{"compound": "interface between TaSn₂ and 4H-SiC(0001)", "method": "r2SCAN meta-GGA", "interfacial energy [J m⁻²]": 1.64}
{"compound": "interface between NbPd₃ and H-terminated diamond(110)", "method": "r2SCAN meta-GGA", "interfacial energy [J m⁻²]": 0.80}
{"compound": "interface between barium monosilicide and silicon(001), with interfacial In", "method": "r2SCAN meta-GGA", "interfacial energy [J m⁻²]": 0.36}
{"compound": "interface between dinickel silicide and silicon(110), with interfacial Ir", "method": "r2SCAN meta-GGA", "interfacial energy [J m⁻²]": 0.66}
{"compound": "interface between vanadium disilicide and InGaP₂(001)", "method": "r2SCAN meta-GGA", "interfacial energy [J m⁻²]": 1.45}
{"compound": "interface between Mg₂Cu and diamond(001)", "method": "r2SCAN meta-GGA", "interfacial energy [J m⁻²]": 3.77}
{"compound": "interface between calcium monosilicide and silicon(110), with interfacial Se", "method": "r2SCAN meta-GGA", "interfacial energy [J m⁻²]": 0.21}
{"compound": "interface between titanium monotelluride and 6H-SiC(0001)", "method": "r2SCAN meta-GGA", "interfacial energy [J m⁻²]": 1.52}
{"compound": "interface between pentatantalum trisilicide and silicon(001), with interfacial Bi", "method": "r2SCAN meta-GGA", "interfacial energy [J m⁻²]": 1.70}
{"compound": "interface between samarium and cadmium selenide (101̄0)", "method": "r2SCAN meta-GGA", "interfacial energy [J m⁻²]": -3.11}
{"compound": "interface between IrGe and gallium arsenide (110)", "method": "r2SCAN meta-GGA", "interfacial energy [J m⁻²]": 0.89}
{"compound": "interface between VPd₂ and In₂AsP(110)", "method": "r2SCAN meta-GGA", "interfacial energy [J m⁻²]": -0.10}